Simulation summary

According to PBEsol, the band of the bend of OH bonded to Si (the 2nd highest in wavenumber of 3 such; one mode per cell) at the reacting site before the step Mg-O-H* + HfCl4 → Mg-O-HfCl3* + HCl (earlier: MgCp2 binds at O-H and loses Cp as CpH, then H2O replaces the grafted group's Cp with OH, releasing CpH) on hydroxylated (101) face of α-cristobalite SiO2 with 4.9 OH nm⁻² present as single silanols (supercell cross-section 1.6 nm²) (remark: such values missed their lab check in r2SCAN+rVV10; other bonds also changed, which the equation doesn't show) has a harmonic normal-mode frequency of 1007 cm^-1.